1. SiH3 adsorbed on F-precovered Mo(321) with 10.8 F atoms per nm², surface cell area 1.11 nm²: r²SCAN+rVV10//rev-vdW-DF2 (remark: the same calculation in rev-vdW-DF2 missed its lab check on clean surfaces; the layer rearranges into a higher form than its reference, and a lower one may exist) formation energy w.r.t. SiH4(g) + H2(g) -0.94 eV, adsorption energy penalty vs. the clean surface (positive = weaker binding) 1.79 eV
2. a shorted capacitor of polar (Pca21) ZrO2 (111) between Ru(0001) electrodes, 6 cation planes thick, hcp Ru strained to fit the film, abrupt single-domain model, polarization counted from cubic fluorite, with 1/2 O removed and 1/2 N added for each outermost cation at its top interface, at the top electrode: TASK on r²SCAN+rVV10 geometries (remark: the same calculation in r2SCAN+rVV10 missed its lab check; includes any change in the interface's bonding) change in electron Schottky barrier height on polarization reversal (P away from minus toward the electrode) 0.11 eV
3. Al2Sc (Fd-3m), free-standing 0.62 nm thick (110) film, 5 atomic layers, both faces Al-terminated, 300 K, current along [1-10]: r2SCAN (remark: not checked against measurements; magnetic here, unlike the bulk, perhaps spuriously; functionals differ widely on its moments) ballistic conductance per unit width 4.55 G₀/nm, area-normalized ballistic conductance 0.565 ×10¹⁵ S/m², ballistic conductance per unit area normalised by its bulk value 1.04, electrical conductivity normalized to the bulk value for the same constant relaxation time 0.972, majority-spin fraction of the ballistic conductance 42 %
4. the gas-phase dissociation ZrF4(PH3)⁻ (in loosely held pieces) → ZrF4⁻ + PH3: ωB97M-V//ωB97X-D3(BJ) (remark: not checked against measurements) dissociation energy D_0 0.15 eV
5. Si (Fd-3m, no. 227), Ta dopant on the Si lattice site at the Shockley partial with 90° between its line and Burgers vector, Burgers vector 1/6⟨112⟩, line along ⟨110⟩, glide plane (111), core structure: glide set, with the single-period reconstruction, one defect per 15.4 Å of line: HSE06 on r²SCAN geometries (remark: the same calculation in r2SCAN missed its lab check; the clean core has a lower form, which was corrected for) defect–dislocation binding energy at EF = EV + 0.1 eV, positive for attraction 1.74 eV, defect–dislocation binding energy at EF = EV + 0.98 eV, positive for attraction 1.92 eV
6. bare GaN(10-10) surface, surface Ga atom (bonded to H and 3 N; 0.1 Å below the adsorbate-free surface's top heavy atom) beside reacted B2H6 (rearranged), 1.01 nm⁻² coverage: PBEsol ΔSCF on r²SCAN+rVV10 geometries (remark: its lab check passed, but had no case like this; its calibration, in a metal, may not carry over; other products may be lower) binding energy Eb of the gallium 2p3/2 level with respect to the vacuum level of the surface without adsorbates (calibrated to one measured line) 1122.35 eV
7. SiH2CH3 adsorbed on Ni-terminated δ-Ni2Si(100) (axes b < a < c) precovered with 2.9 PF3 per nm², 1.05 nm² cell: optB88-vdW//rev-vdW-DF2 (remark: the same calculation in rev-vdW-DF2 missed its lab check on clean surfaces; the layer rearranges into a higher form than its reference, and a lower one may exist) reaction energy to form it from the gases CH4, SiH4 and H2 -1.39 eV, adsorption energy penalty vs. the clean surface (positive = weaker binding) 0.13 eV
8. the reaction CH3CH2OH* → CH2CH2OH* + H* on Rh(111) precovered with 1.9 (MeCp) per nm², 1.57 nm² cell: harmonic transition-state theory on optB88-vdW//rev-vdW-DF2 (remark: the same calculation in rev-vdW-DF2 missed its lab check on clean surfaces' barriers; any barrier to entering the layer is left out) base-10 logarithm of the reaction probability per incident gas molecule at 300 °C, if not blocked by the layer -4.4
9. ordered Ga0.75Al0.25P (P-43m, no. 215), interstitial Ar atom, ordered alloy, at the chemical-potential limit that minimizes the defect formation energy, μ_Ar = 0 eV referenced to the element: r²SCAN with HSE06 band edges (remark: a lower state may be missing; not checked against measurements) formation energy (charge +2, Fermi level at VBM) 4.53 eV, formation energy (charge +1, Fermi level at VBM) 5.43 eV, formation energy (charge 0, Fermi level at VBM) 5.78 eV, ΔHf (EF = E_VBM + Eg/2) 5.78 eV
10. MgCp2 adsorbed on bare cubic TaN(100), distorted, coverage 0.65 per nm², intact: r²SCAN+rVV10 (remark: this method missed its lab check; partly dissociated, with a bond stretched by over 18%; the thin slab distorts; the surface is metastable, as it has a lower form) adsorption energy, negative when adsorption is favourable -2.05 eV
11. Os (P63/mmc, no. 194), calcium impurity atoms dissolved: PBEsol on r²SCAN geometries (remark: the same calculation in r2SCAN missed its lab check on differences between solutes) equilibrium vacancy-mechanism diffusion activation energy Q, measured from its lowest-energy site 5.73 eV
12. baddeleyite (ZrO2), complex of an Y-on-Zr substitution and a Nb-on-Zr substitution, charge +1, spin 1/2, about C1 symmetry, nucleus: O with 3 Zr at 2.03 to 2.17 Å, 2.77 Å from the atom with the most spin: DD-PBE0 on HSE06 geometries ¹⁷O A_iso -9.21 MHz, anisotropic ¹⁷O hyperfine coupling constant b (A∥ = a + 2b) -10.5 MHz, ¹⁷O quadrupolar coupling constant CQ -1.37 MHz, net spin within the atom's Voronoi cell 0.061 electrons
13. ordered Hf0.5Zr0.5O2 (Pc, no. 7), complex of a W-on-Hf substitution and a Si-on-Hf substitution, alloy with ordered site occupancies, energetically preferred defect structure taken separately for each charge: HSE06 (remark: the supercell may bias an open shell's anisotropy; not checked against measurements) Fermi level above EV at which the stable charge state changes between +1 and 0, for a hydrostatic volume change of -1.5% 3.922 eV, CTL (+1/0) referenced to the valence band edge at -1% strain, uniaxial loading along [100] 3.853 eV, CTL (+1/0) referenced to the valence band edge at +1% strain, uniaxial loading along [100] 3.906 eV
14. gas-phase protolysis MoCp2Cl2 + HCOOH → Mo(HCOO)Cp2Cl + HCl: ωB97X-D3(BJ) (remark: spin-contaminated) molar activation entropy from infinitely separated reactants along the singlet reaction path at 1 bar and 298 K -168.0 J/(mol K), change in zero-point energy on going from the free reactants to the singlet transition state -1.5 kJ/mol
15. a-InGaZnO4 (low density, 5.24 g/cc), In atom (bonded to 5 O; 3.89 Å from the defect) at an O vacancy (charge +2; the missing O was bonded to 1 In and 2 Ga; nearest metals Ga at 2.0 Å, In at 2.6 Å, Zn at 2.8 Å, Ga at 2.8 Å and Ga at 3.2 Å): HSE06 on r²SCAN geometries (remark: such values missed their lab check, which had only other elements; a learned potential made the glass; includes a lasting rearrangement of the glass) indium-115 quadrupolar coupling C_Q 251 MHz
16. gas-phase dissociative ionization e⁻ + SbH2(OtBu) → SbH(OtBu)⁺ + H + 2 e⁻: ωB97M-V//ωB97X-D3(BJ) (remark: not checked against measurements) thermochemical reaction threshold ΔE(0 K) 10.11 eV
17. bare (001) surface of C54-TiSi2, S atom (bonded to 2 Si and Ti of the surface) of reacted SOCl2 (split into S (on Si and Ti), O (on Si and Ti) and 2 × Cl (on Ti)), 0.64 nm⁻² coverage: RPBE ΔSCF on r²SCAN+rVV10 geometries (remark: not checked against measurements; the thin slab distorts; the surface is metastable, as it has a lower form; other products may be lower) ΔBE(S 2p3/2) vs. S bonded to O and 2 Cl in SOCl2(g) (adsorbate-free surface work function added) -8.27 eV
18. gaseous WO2(NMe2)2, name: bis(dimethylamido)dioxotungsten: binary-encounter-Bethe (BEB) theory on G0W0 levels//ωB97X-D3(BJ) (remark: not checked against measurements) total electron ionization cross section at 10 eV 0.217 Å², total electron ionization cross section at 12 eV 0.933 Å², total electron ionization cross section at 15 eV 3.13 Å², total electron ionization cross section at 20 eV 8.34 Å², total electron ionization cross section at 30 eV 16.1 Å², total electron ionization cross section at 50 eV 22.8 Å²
19. bilayer of H-MoSTe (S-Mo-Te from the bottom) on H-MoSTe (Te-Mo-S from the bottom) in AbA BaB stacking, stacking written from the bottom layer up, anion sites capitalized: optB86b-vdW (remark: not checked against measurements; sensitive to the choice of valence shells) van der Waals gap (distance between facing atomic planes) 3.021 Å
20. Al(CH3CH(CH2)CH3)2Cl* → Al(CH3CH(CH2)CH3)2* + Cl* on the Al-terminated NiAl(100) surface: optB88-vdW//rev-vdW-DF2 (remark: this method puts whole depositions too far uphill) energy of reaction with all species adsorbed separately -0.14 eV
21. rutile TiO2 (P42/mnm, no. 136), complex of a F-on-O substitution and a F-on-O substitution, charge 0, spin 1, about C2 symmetry, nucleus: Ti with 6 O at 2.00 to 2.03 Å, with the most spin, mean of 2 alike: HSE06 (remark: hardly checked against measurements for such a metal; the orbital term is left out, and may be large) ⁴⁷Ti anisotropic hyperfine coupling b (A∥ = a + 2b) 6.61 MHz
22. bare β-Si3N4(0001), F atom (bonded to C; F-C 1.30 Å; one of 2 alike) of intact adsorbed hexafluorobutadiene, coverage 0.67 per nm²: r²SCAN on r²SCAN+rVV10 geometries (remark: the surface is metastable, as it has a lower form; at best metastable, as a reacted form is lower; less sure, as electrons probably drifted into a level that the hole pulls down) final-state partial charge on F from Bader analysis, including the charge of the core hole 0.08 e, ΔN_Bader of the adsorbate (core-hole state minus ground state, overestimates charge transfer) 0.25
23. second transition state in the aqueous oxidation of the Si-H bond of Si-H at a corner of a ten-atom cage cut from silicon and capped with H, as on a (111) face (a cluster model of silicon) by ClO⁻, 3 further explicit waters, etchant at 1 mol/L, multistep oxidation; at this point: H-O forms, Si-H breaks and O-Cl breaks: ωB97M-V/SMD//B3LYP-D4 bond order (Wiberg) of the Si–H linkage to the departing fragment 0.65, partial charge on the central Si from IAO population analysis 0.40 e, leaving-hydrogen IAO charge -0.09 e
24. clean (111) surface of platinum, band of the Mo-O stretch of O bonded to Mo (one mode per cell) at the reacting site after the step MoO2Cl2 → MoO2Cl* + Cl*, cell area 1.1 nm²: rev-vdW-DF2 (remark: the product may have lower forms) d_avg of the bonds involved in the stretching mode 1.692 Å
25. vitreous La2Si2O7, reaction Si-O + NH3 → Si-NH2 + H-O of one molecule with one Si-O bond, reaction at Si in 4-fold O coordination, cleaving a representative 1.61 Å bond to O that is linked to 1 Si and 2 La at 95° and 139° to the cleaved bond: PBE0-D3(BJ) on r²SCAN+rVV10 geometries (remark: the same calculation in r2SCAN+rVV10 missed its lab check on reaction energies; a learned potential made the glass; other bonds change too; the search is unsure in glasses with a metal; the attacked bond doesn't fully break) E(product) − E(empty glass) − E(free molecule) 0.79 eV
26. clean (0001) surface of ruthenium, band of the Ru-F stretch of F bonded to Ru and W (mixed with the Ru-W stretch of W bonded to four F and three Ru; one mode per cell) at the reacting site before the step WF4* → WF3* + F* (earlier: WF6 dissociates at its bond to F, then the fragment gives F to the face), cell area 1.0 nm²: r²SCAN+rVV10 d_avg of the bonds involved in the stretching mode 2.237 Å, bond-parallel Cartesian force constant k∥ between the two bonded atoms 3.2 eV/Å², participation of the named motion in the band 64 %
27. amorphous In-Ga-Zn oxide (In:Ga:Zn = 4:1:1), O atom (neighbours Zn at 2.02 Å (which has 4 O), In at 2.16 Å (5 O), In at 2.16 Å (6 O), In at 2.39 Å (7 O)), defect-free, quenched sample 6, 1 eV broadening, energy scale calibrated to ZnO's measured peak: r²SCAN with a full core hole (remark: not checked against measurements; a learned potential made the glass) O K-edge absorption cross section at the 1st of 2 peaks 1.01 Mb, O K-edge XAS intensity at the top of peak 2 of 2 (as a cross section) 0.97 Mb
28. Mo3Si (Pm-3n), Pt migration by the vacancy mechanism, on Mo's site, paired with a vacancy of Mo: RPBE on r²SCAN geometries (remark: not checked against measurements) Eb(solute–vacancy), with Eb > 0 for attraction 1.21 eV
29. amorphous Ga-Zn oxide (Ga:Zn = 1:1), O atom (bonded to 3 Ga at 1.87 to 1.92 Å), defect-free, quenched sample 3: LAK on r²SCAN geometries (remark: such values missed their lab check; a learned potential made the glass) ¹⁷O quadrupole coupling constant (C_Q) 5.61 MHz
30. θ-Al2O3 (C2/m, no. 12), complex of an interstitial H atom and a Si-on-Al substitution, charge 0, C1 symmetry, local vibrational mode: the highest of 3, mainly a stretch of Si-H: HSE06 at r²SCAN's lattice harmonic vibrational frequency 2207 cm^-1
31. hydroxylated MgO(111), with 13.1 bridging OH per nm², band of the O-H stretch of hydrogen-bonded OH bonded to three Mg (the lower in wavenumber of 2 such; one mode per cell) at the reacting site after the step O-H* + Hf(NMe2)4 → O-Hf(NMe2)3* + HNMe2, 0.9 nm² cell: r²SCAN+rVV10 (remark: the product may have lower forms) d_avg of the bonds involved in the stretching mode 0.976 Å, bond-parallel Cartesian force constant k∥ between the two bonded atoms 41.6 eV/Å², hydrogen-bonding distance r(H···N) 1.91 Å
32. amorphous oxide with a metal composition of In:Ga:Zn = 2:1:3, O atom (bonded to 1 Ga and 3 Zn; 3.26 Å from the defect) at interstitial H (charge +1; as a hydroxyl; nearest metals In at 2.7 Å, In at 2.8 Å, Zn at 2.8 Å, Zn at 2.8 Å and Ga at 3.1 Å): r2SCAN (remark: such values missed their lab check; a learned potential made the glass; includes a lasting rearrangement of the glass) ¹⁷O quadrupole coupling constant (C_Q) -1.04 MHz, asymmetry parameter η of the electric field gradient tensor 0.64